| Crystal | Case | Functional | Remark | log10 of the net rate per site in s⁻¹ at 250 °C, ignoring competing reactions | log10 of the net rate per site in s⁻¹ at 400 °C, ignoring competing reactions | log10 of the net rate per site in s⁻¹ at 550 °C, ignoring competing reactions |
|---|---|---|---|---|---|---|
| non-crystalline Al2O3 with 7.2 surface OH groups per square nanometer | reaction MoCl5 → MoCl4* + Cl* at a full inhibitor layer of butylphosphonic acid (bound by BuPO3H2 + OH* → PC4H10O3* + H2O; 5.4 per nm²), supercell area 1.11 nm², p_gas = 10 Pa | transition-state theory on optB88-vdW//r2SCAN+rVV10 | not checked against measurements; from a constrained structure, not a true saddle; one patch of a glass that a learned potential made; the final products' energy is unknown; the reference layer relaxed to a lower form; the slab has a lower form; with estimated vibrations | -92.2 | -72.2 | -59.4 |